{"formula": "Co(CH3C(O)CHC(CH2)O)(acac)2 adsorbed on Al/Co-terminated CoAl(110)", "case": "acac: acetylacetonate", "xc": "rev-vdW-DF2", "remark": "close to its periodic image, so may depend on the cell's size", "shortest bond from adsorbate Co to surface Co [Å]": 2.35, "minimum adsorbate–surface Co–Al distance [Å]": 2.86, "minimum adsorbate–surface C–Co distance [Å]": 1.95, "minimum adsorbate–surface C–Al distance [Å]": 2.48, "minimum adsorbate–surface O–Al distance [Å]": 1.89, "minimum adsorbate–surface O–Co distance [Å]": 1.97}
{"formula": "CoHCl adsorbed on Co(0001)", "xc": "rev-vdW-DF2", "shortest bond from adsorbate Co to surface Co [Å]": 2.23, "minimum adsorbate–surface Cl–Co distance [Å]": 2.36, "minimum adsorbate–surface H–Co distance [Å]": 1.66, "intra-adsorbate Co–Cl bond length [Å]": 2.19, "intra-adsorbate Co–H bond length [Å]": 1.62}
{"formula": "Co(CH2CHCH)(CO)3 adsorbed on Co/Si-terminated CoSi(100)", "xc": "rev-vdW-DF2", "shortest bond from adsorbate Co to surface Co [Å]": 2.55, "minimum adsorbate–surface Co–Si distance [Å]": 2.71, "minimum adsorbate–surface C–Si distance [Å]": 1.86, "minimum adsorbate–surface C–Co distance [Å]": 1.85, "minimum adsorbate–surface O–Co distance [Å]": 2.15, "maximum Co-C bond length within the adsorbate [Å]": 2.15}